Computed values

Al4Co2O9 (space group P-3c1); r²SCAN; calculated gap's slope with the logarithm of the volume -2.20 eV; gap's slope with pressure 8.4 meV per GPa; calculated least direct gap's slope with the logarithm of the volume -2.21 eV
LaO4Ta (space group P2_1/c); r²SCAN; calculated gap's slope with the logarithm of the volume -0.21 eV; gap's slope with pressure 1.6 meV per GPa; calculated least direct gap's slope with the logarithm of the volume -0.16 eV